Simulation summary

In2Sc3P4N [Cm, No. 8]
functional: HSE06
remark: doubtful: it includes the strain energy of another functional's geometry
energy of mixing from In2Sc3N5 and In2Sc3P5 in the C2/m structure: 89.72 meV/atom